Simulation summary

## Ru3Al5 (P4/mmm, No. 123)
PET-OMat-S (machine-learned potential) results
V/N: 13.9 Å³ per atom

## La3AgSiSe7 (P6_3, No. 173), Se-site Sb (SbSe) (site 1 of 3), 1 in 28
PBEsol results
calculated max. energy gap near EF: 1.135 eV
calculated energy gap between occupied and unoccupied states: 0.000 eV

## YLu2ScO6 (R3, No. 146), neutral Lu-site vacancy (VLu) (site 1 of 2), 30-atom cell
HSE06 results
calculated max. energy gap near EF: 4.113 eV
calculated energy gap between occupied and unoccupied states: 0.737 eV
total magnetic moment per cell: 3 μB
largest on-site spin moment: 0.909 μB

## Ga6Te5Se, Ga-site Hg (HgGa) (site 2 of 6) in a sheet, 1 in 18
PBEsol results
remark: doubtful
total magnetic moment per cell: 0.500 μB
largest on-site spin moment: 0.051 μB

## CrCo2Ge (Fm-3m), (110) surface, 4.0 Å film
LDA+SOC results
near-Fermi-level density of states (DOS, window half-width ≈ 0.2 eV): 1.464 states/eV per atom
largest on-site spin moment: 1.995 μB
largest single-atom μ_orb (magnitude): 0.007 μB

## ThSe (Pm-3m), (110) surface, 10.2 Å film
r²SCAN+SOC results
near-Fermi-level density of states (DOS, window half-width ≈ 0.2 eV): 1.064 states/eV per atom

## V2FePt6 (10-10) surface (P-62m, No. 189), 6.4 Å film
PBEsol results
remark: not the ground state; doubtful: the cells may be in different spin or electronic states, so their differences needn't come from the stated change
near-Fermi-level density of states (DOS, window half-width ≈ 0.2 eV): 0.977 states/eV per atom
spin polarization ratio near the Fermi energy: -10.36 %
largest on-site spin moment: 3.163 μB

## CoPt2Pd (R-3m, No. 166)
PBEsol results
V/N: 14.0 Å³ per atom

## ThAsS (P4/nmm), neutral C interstitial, 24-atom cell, from the pure elements
LDA results
remark: doubtful: it includes the strain energy of another functional's geometry
formation energy: 2.74 eV

## Ir2Pt (Cmcm), (010) surface, 11.6 Å film
PET-OMat-S (machine-learned potential) results
specific surface energy: 2.20 J/m^2

## CuAl5 (P-6m2, No. 187), neutral antisite Cu on the Al sublattice (CuAl) (site 2 of 3), 24-atom cell, Cu-rich
GAM results
formation energy: -0.11 eV

## Ta3Nb5 (Im-3m, No. 229)
HSE06 results
B0: 191 GPa

## La8CuSn2 (010) surface (P-1, No. 2), 6.4 Å film
r2SCAN results
specific surface energy: 0.85 J/m^2

## Y5S7 (C2/m, No. 12), S-site Br (BrS) (site 2 of 4), 1 in 21
PBEsol results
near-Fermi-level density of states (DOS, window half-width ≈ 0.4 eV): 0.239 states/eV per atom

## Ir5Ge7 (I4mm, No. 107), neutral Ge-site vacancy (VGe) (site 2 of 3), 36-atom cell
r2SCAN results
near-Fermi-level density of states (DOS, window half-width ≈ 0.4 eV): 0.391 states/eV per atom

## K2HF (R-3m, No. 166)
mBEEF results
remark: doubtful: it includes the strain energy of another functional's geometry
formation enthalpy: -1.64 eV atom⁻¹